Simulation summary

Calculations on the (010) face of orthorhombic CHfN4Zr4 (#44) (9.1-Å-thick slab) with HSE03 (remark: doubtful: it includes the strain energy of another functional's geometry) yield a surface energy σ of 1.56 J/m^2.

With r²SCAN, we obtain for CsRbAg6Te3S (Cm) a formation enthalpy of -0.45 eV atom⁻¹.

Calculations on a sheet of OsTlOCl4 (C2/m) (1 layer) with rVV10 yield a theoretical energy band gap of 0.00 eV.

Calculations on a (100) film of RuB2 (about 10 Å thick, with Ir for the outermost Ru) with rVV10 yield a mean density of states in a window of roughly ±0.2 eV centred on EF of 0.270 states/eV per atom.

With r²SCAN, we obtain for orthorhombic Hf3Pt2Sc (#26) a mean density of states in a window of roughly ±0.4 eV centred on EF of 0.524 states/eV per atom.

With HSE, we obtain for a lead-for-germanium substitution in tetragonal GeRh2SiSr (#107) (site fraction 1/5) a mean density of states in a window of roughly ±0.4 eV centred on EF of 0.242 states/eV per atom.

Calculations on a neutral vacant aluminum site (next to 3 As and 1 Sb) in monoclinic Al2As4In5Sb3 (#8) (pure-element reservoirs, 28-atom supercell) with HSE (remark: doubtful: it includes the strain energy of another functional's geometry) yield a defect formation energy of 3.71 eV.

With r²SCAN, we obtain for monoclinic LaN6Y5 (#12) an atomic volume of 15.3 A^3/atom.

Calculations on the (110) face of tetragonal Fe4Hf5Mo (#123) (4.4-Å-thick slab) with r²SCAN yield a vacuum work function of 3.97 eV.

Calculations on the (100) surface of MnNi5 (Cmmm) (3.5 Å film) with vdW-DF-cx (remark: doubtful: it includes the strain energy of another functional's geometry) yield a surface energy σ of 2.94 J/m^2.

With DFT-LDA, we obtain for a neutral vacant thallium site in monoclinic Cl3TlZn (#12) (simulation box of 30 atoms) (remark: doubtful: the moment doesn't fit the electron count, so bands are partly filled on this k-mesh) a net spin magnetisation per cell of 0.867 μ_B and a maximum local spin moment of 0.217 μ_B.

Calculations on neutral boron at an interstitial site in tetragonal Ba2GaIn3Mg4 (#115) (pure-element reservoirs, 30-atom supercell) with r²SCAN+SOC (remark: doubtful: it includes the strain energy of another functional's geometry) yield a defect formation energy of 1.40 eV.

With GGA-PBEsol, we obtain for an aluminum-for-iron substitution in trigonal Ba3CaFe2O9 (#164) (site fraction 1/4) an energy of substitution of -1.68 eV.

Calculations on a neutral vacant arsenic site (site 4 of 5) in triclinic As5GaIn5N (#1) (simulation box of 24 atoms) with r²SCAN+rVV10 (remark: doubtful) yield a net spin magnetisation per cell of 0.301 μ_B and a maximum local spin moment of 0.025 μ_B.

With r²SCAN, we obtain for a neutral La-on-Ca antisite in CaLaCo4 (F-43m) (24-atom cell, from the pure elements) a defect formation energy of -0.50 eV.

With HSE, we obtain for the (11-20) face of trigonal Ba2Rh (#164) (11.1-Å-thick slab) (remark: doubtful: it includes the strain energy of another functional's geometry) a surface energy σ of 0.28 J/m^2.

Calculations on monoclinic PSb3Sr4Zn2 (#8) with r²SCAN yield a theoretical energy band gap of 0.43 eV.

Calculations on a (001) film of MoPt6Ni5 (about 11 Å thick ({110} on the underlying tetragonal axes), with Pd for the outermost Ni) with DFT-LDA yield a vacuum work function of 5.49 eV.

With GGA-PBEsol, we obtain for orthorhombic Br3Cs3CuFr (#38) a bulk modulus of 11 GPa.

Calculations on a chlorine-for-sulfur substitution (next to 2 Cu) in orthorhombic Bi2CsCuS4 (#63) (with 12.5% chlorine) with GAM (remark: doubtful) yield a net spin magnetisation per cell of 0.390 μ_B and a maximum local spin moment of 0.078 μ_B.

With DFT-LDA, we obtain for the (110) face of monoclinic Ag8In2Mg (#12) (8.1-Å-thick slab) (remark: doubtful: it includes the strain energy of another functional's geometry) a surface energy σ of 1.40 J/m^2.

Calculations on a scandium-for-silver substitution in chalcopyrite AgAlS2 (site fraction 1/8) with r²SCAN (remark: doubtful: the moment doesn't fit the electron count, so bands are partly filled on this k-mesh) yield a theoretical largest Eg near the Fermi energy of 2.417 eV and a theoretical highest occupied to lowest unoccupied eigenvalue gap of 0.000 eV. Experiment gives undoped AgAlS2 (chalcopyrite, I-42d) a band gap of 3.13 eV.

With r²SCAN, we obtain for trigonal Hf2S4Se2Ta (#156) a mean density of states in a window of roughly ±0.4 eV centred on EF of 0.256 states/eV per atom.

Calculations on a niobium-for-titanium substitution in hexagonal MoS4Ti (#187) (with 25% niobium) with optB86b-vdW (remark: doubtful: the average over energy may be far from the value at the Fermi level itself, and can even change the other way) yield a mean density of states in a window of roughly ±0.4 eV centred on EF of 0.329 states/eV per atom.